DFT results

Ba2CoMoO6 in Fm-3m, (100) surface, slab: large by DFT (r2SCAN) -> DFT-r2SCAN OH adsorption energy -0.987 eV
CuFeGa(110) in P4/nmm, no. 129, slab: large by DFT (r2SCAN) -> DFT-r2SCAN OH adsorption energy -0.55 eV, DFT-r2SCAN OOH adsorption energy 2.91 eV, ΔEad(OH) − ΔEad(OOH) from DFT with r²SCAN -3.453 eV
AgBe₂Pd₃(001) in P4/mmm, no. 123 by DFT (r2SCAN) -> DFT-r2SCAN OH adsorption energy 0.15 eV, DFT-r2SCAN OOH adsorption energy 3.45 eV, ΔEad(OH) − ΔEad(OOH) from DFT with r²SCAN -3.3 eV
ordered Zr₀.₅Ti₀.₅N(110) in P4/mmm, no. 123 by DFT (r2SCAN) -> DFT-r2SCAN OH adsorption energy -1.793 eV
Cu23In6 in Fm-3m by DFT (r2SCAN) -> DFT-r2SCAN OH adsorption energy -0.89 eV, DFT-r2SCAN adsorption energy of atomic chlorine -1.91 eV, ΔE(Cl*) − ΔE(OH*) computed with r2SCAN -1.02 eV
PrAgAs2 in Pnma, (411) surface, slab: large by DFT (r2SCAN) -> DFT-r2SCAN OH adsorption energy -0.56 eV